DFT results

r²SCAN+rVV10 run on Fm-3m ThP(100) on Pnma NiSi(001), fit 3 finished: work of separation = 2.06 J/m², shortest distance across = 2.23 Å, contact potential = -1.71 eV